DFT results

formula	space group	functional	result
Ca2Au7Al12	P-3	r2SCAN	unscreened free-electron (Drude) plasma energy 4.54 eV; lowest principal unscreened plasma frequency 4.23 eV; lowest plasmon excitation energy 14.35 eV; plasmonic quality factor −ε1/ε2 at 633 nm 0.41; solar absorptance of an opaque sample 34 %; light transmittance τv of a 10 nm layer 24 %
Y3Zn4Sn2	C2/m	r2SCAN	unscreened free-electron (Drude) plasma energy 2.87 eV; lowest principal unscreened plasma frequency 2.09 eV; lowest plasmon excitation energy 13.57 eV; solar absorptance of an opaque sample 48 %; light transmittance τv of a 10 nm layer 28 %; width of the hyperbolic frequency range 0.00 eV
SrIn2Bi	P4/mmm	r²SCAN+rVV10	unscreened free-electron (Drude) plasma energy 5.95 eV; lowest principal unscreened plasma frequency 5.79 eV; lowest plasmon excitation energy 11.35 eV; plasmonic quality factor −ε1/ε2 at 633 nm 1.0; solar absorptance of an opaque sample 24 %; light transmittance τv of a 10 nm layer 25 %
La6RuIr2Pd	R3	r2SCAN	unscreened free-electron (Drude) plasma energy 2.40 eV; lowest principal unscreened plasma frequency 2.23 eV; lowest plasmon excitation energy 10.24 eV; solar absorptance of an opaque sample 47 %; light transmittance τv of a 10 nm layer 25 %; width of the hyperbolic frequency range 0.00 eV
Ca2Rh4GeP3	P-4m2	r2SCAN	unscreened free-electron (Drude) plasma energy 3.79 eV; lowest principal unscreened plasma frequency 2.28 eV; lowest plasmon excitation energy 18.56 eV; plasmonic quality factor −ε1/ε2 at 633 nm 0.44; solar absorptance of an opaque sample 41 %; light transmittance τv of a 10 nm layer 37 %
Ca3In2Ga9	Immm	r2SCAN	unscreened free-electron (Drude) plasma energy 5.26 eV; lowest principal unscreened plasma frequency 4.68 eV; lowest plasmon excitation energy 12.95 eV; plasmonic quality factor −ε1/ε2 at 633 nm 0.14; solar absorptance of an opaque sample 32 %; light transmittance τv of a 10 nm layer 14 %
TiNiCuZn	F-43m	r2SCAN	unscreened free-electron (Drude) plasma energy 4.13 eV; lowest plasmon excitation energy 14.68 eV; solar absorptance of an opaque sample 44 %; light transmittance τv of a 10 nm layer 21 %; mean interband ε″ (800–2500 nm) 35
antifluorite Be2B	Fm-3m	r2SCAN	unscreened free-electron (Drude) plasma energy 9.21 eV; lowest plasmon excitation energy 3.89 eV; width of the transparent region above the plasmon frequency 1.67 eV; plasmonic quality factor −ε1/ε2 at 633 nm 9.9; solar absorptance of an opaque sample 5 %; light transmittance τv of a 10 nm layer 50 %
NiPtAl2	P4/mmm	r2SCAN	unscreened free-electron (Drude) plasma energy 7.10 eV; lowest principal unscreened plasma frequency 6.79 eV; lowest plasmon excitation energy 20.23 eV; plasmonic quality factor −ε1/ε2 at 633 nm 0.09; solar absorptance of an opaque sample 36 %; light transmittance τv of a 10 nm layer 37 %
Y2Ni5Cu5	Pmmm	r2SCAN	unscreened free-electron (Drude) plasma energy 3.82 eV; lowest principal unscreened plasma frequency 3.06 eV; lowest plasmon excitation energy 12.19 eV; plasmonic quality factor −ε1/ε2 at 633 nm 0.54; solar absorptance of an opaque sample 34 %; light transmittance τv of a 10 nm layer 26 %
Rh4AgZn5	P4/mmm	r2SCAN	unscreened free-electron (Drude) plasma energy 5.70 eV; lowest principal unscreened plasma frequency 4.71 eV; plasmonic quality factor −ε1/ε2 at 633 nm 0.16; solar absorptance of an opaque sample 37 %; light transmittance τv of a 10 nm layer 26 %; width of the hyperbolic frequency range 0.00 eV
LaAuBi	C2/m	r²SCAN+rVV10	unscreened free-electron (Drude) plasma energy 1.99 eV; lowest principal unscreened plasma frequency 1.55 eV; lowest plasmon excitation energy 11.33 eV; solar absorptance of an opaque sample 48 %; light transmittance τv of a 10 nm layer 21 %; width of the hyperbolic frequency range 0.00 eV
LiCaPb	P-6m2	r2SCAN	unscreened free-electron (Drude) plasma energy 2.59 eV; lowest plasmon excitation energy 11.32 eV; solar absorptance of an opaque sample 54 %; light transmittance τv of a 10 nm layer 25 %; width of the hyperbolic frequency range 0.00 eV; mean interband ε″ (800–2500 nm) 13
PaCoAl	P-62m	r2SCAN	unscreened free-electron (Drude) plasma energy 2.57 eV; lowest principal unscreened plasma frequency 2.01 eV; lowest plasmon excitation energy 16.26 eV; solar absorptance of an opaque sample 41 %; light transmittance τv of a 10 nm layer 14 %; width of the hyperbolic frequency range 0.00 eV
ZrCoRhAl	F-43m	r2SCAN	unscreened free-electron (Drude) plasma energy 3.35 eV; lowest plasmon excitation energy 15.62 eV; solar absorptance of an opaque sample 52 %; light transmittance τv of a 10 nm layer 23 %; mean interband ε″ (800–2500 nm) 20
PrPd2Ge	Pnma	r2SCAN	unscreened free-electron (Drude) plasma energy 2.31 eV; lowest principal unscreened plasma frequency 1.74 eV; lowest plasmon excitation energy 13.35 eV; plasmonic quality factor −ε1/ε2 at 633 nm 0.01; solar absorptance of an opaque sample 46 %; light transmittance τv of a 10 nm layer 25 %
PtGe2	P21/c	r2SCAN	unscreened free-electron (Drude) plasma energy 4.92 eV; lowest principal unscreened plasma frequency 4.11 eV; lowest plasmon excitation energy 18.01 eV; plasmonic quality factor −ε1/ε2 at 633 nm 0.04; solar absorptance of an opaque sample 40 %; light transmittance τv of a 10 nm layer 31 %
Y4PdCu3	Pmm2	r2SCAN	unscreened free-electron (Drude) plasma energy 3.60 eV; lowest principal unscreened plasma frequency 2.83 eV; lowest plasmon excitation energy 12.21 eV; plasmonic quality factor −ε1/ε2 at 633 nm 0.68; solar absorptance of an opaque sample 38 %; light transmittance τv of a 10 nm layer 39 %
Sc2AuZn3	Pmm2	r2SCAN	unscreened free-electron (Drude) plasma energy 4.41 eV; lowest principal unscreened plasma frequency 3.33 eV; lowest plasmon excitation energy 12.47 eV; plasmonic quality factor −ε1/ε2 at 633 nm 0.43; solar absorptance of an opaque sample 38 %; light transmittance τv of a 10 nm layer 37 %
Ca2RhPt3Ge4	P-4m2	r2SCAN	unscreened free-electron (Drude) plasma energy 4.29 eV; lowest principal unscreened plasma frequency 2.09 eV; lowest plasmon excitation energy 15.05 eV; plasmonic quality factor −ε1/ε2 at 633 nm 0.41; solar absorptance of an opaque sample 38 %; light transmittance τv of a 10 nm layer 31 %
Sr3Pd2Au2Si4	Immm	r2SCAN	unscreened free-electron (Drude) plasma energy 3.84 eV; lowest principal unscreened plasma frequency 2.24 eV; lowest plasmon excitation energy 13.29 eV; plasmonic quality factor −ε1/ε2 at 633 nm 0.61; solar absorptance of an opaque sample 44 %; light transmittance τv of a 10 nm layer 47 %
ScCu2AgGa2	P-3m1	r2SCAN	unscreened free-electron (Drude) plasma energy 5.50 eV; lowest principal unscreened plasma frequency 5.30 eV; lowest plasmon excitation energy 13.59 eV; plasmonic quality factor −ε1/ε2 at 633 nm 0.85; solar absorptance of an opaque sample 33 %; light transmittance τv of a 10 nm layer 39 %
1T-Nb2CS2	-	r²SCAN+rVV10	unscreened free-electron (Drude) plasma energy 3.88 eV; lowest principal unscreened plasma frequency 1.13 eV; lowest plasmon excitation energy 22.11 eV; solar absorptance of an opaque sample 53 %; light transmittance τv of a 10 nm layer 42 %; width of the hyperbolic frequency range 0.83 eV
YNiCu2Ga	Imm2	r2SCAN	unscreened free-electron (Drude) plasma energy 5.53 eV; lowest principal unscreened plasma frequency 3.86 eV; lowest plasmon excitation energy 13.49 eV; plasmonic quality factor −ε1/ε2 at 633 nm 0.67; solar absorptance of an opaque sample 30 %; light transmittance τv of a 10 nm layer 29 %